DFT results

crystal  system  functional  remark  result
gas-phase ion-pair formation e⁻ + AlH2(SMe) → AlH2⁺ + SMe⁻ + e⁻  -  PBE0-D3(BJ)//ωB97X-D3(BJ)  not checked against measurements  thermochemical threshold energy at 0 K 9.28 eV
Ni(CO)3 + SiH2Cl2 → Ni(SiH2Cl)Cl(CO)3 (gas phase, oxidative addition)  -  ωB97X-D3(BJ)  a species has a lower, rearranged form; the path may end in a higher isomer of the product  Si-Cl distance (broken bond, in the product) 4.47 Å; Si-Cl Mayer bond order (broken bond, in the product) 0.05; Ni-Si distance (new bond in the product) 2.24 Å; Ni-Si Mayer bond order (new bond in the product) 0.82; Ni-Cl distance (new bond in the product) 2.23 Å; Ni-Cl Mayer bond order (new bond in the product) 0.88
gaseous GaCl(PH3)⁻  doublet, anion of: chloro(phosphine)gallium  ωB97X-D3(BJ)  -  Hirshfeld charge on the Ga atom -0.45 e; Hirshfeld charge on the Cl atom -0.48 e; Hirshfeld charge on the phosphine ligand -0.07 e; Hirshfeld spin population on the Ga atom 0.85; Hirshfeld spin population on the Cl atom 0.05; Hirshfeld spin population on the phosphine ligand 0.10
SiHF2 adsorbed on Si-terminated C49-TiSi2(021) (axes a < c < b)  -  rev-vdW-DF2  this method missed its lab check  formation energy (against HF(g), SiH4(g) and H2(g)) -3.19 eV
(2×2)-O_hcp/Ru(0001) at θ_O = 0.25  Hf atom (in Cl3Hf; bonded to 3 Cl, and to O and Ru of the surface) of the adsorbed product of the step HfCl4 → HfCl3* + Cl*, areal coverage of 0.99 per square nanometer  RPBE ΔSCF on r²SCAN+rVV10 geometries  its lab check passed, but had no case like this; its calibration, in a metal, may not carry over; the product may have lower forms; less sure for a transition metal in a compound  core-level Hf 4f7/2 binding energy (from the Fermi level, calibrated to one measured line) 15.49 eV
hydroxylated MgO(111), with 13.1 bridging OH per nm²  band of the O-H stretch of weakly hydrogen-bonded OH bonded to three Mg and Mo (2 modes per cell) at the reacting site after the step O-H* + MoO2Cl2 → O-MoO2Cl* + HCl, lateral cell size 0.9 nm²  r²SCAN+rVV10  such values missed their lab check in r2SCAN+rVV10; the product may have lower forms  harmonic wavenumber (intensity-weighted mean) 3751 cm-1; harmonic wavenumber with D in place of H 2731 cm-1
gaseous SiEtF3  -  PBE0-D3(BJ)  -  Si-C distance (centre to ligand) 1.834 Å; Si-F distance (centre to ligand) 1.580 Å; intrinsic atomic orbital charge on the central Si 1.93 e; Bader charge on the central Si 3.20 e
the gas-phase reaction InH(NMe2)2 → In(NMe2)2 + H  -  PBE0-D3(BJ)  not checked against measurements  bond dissociation enthalpy at 298 K 274.7 kJ/mol; reaction entropy at 298 K and 1 bar 112 J/(mol K)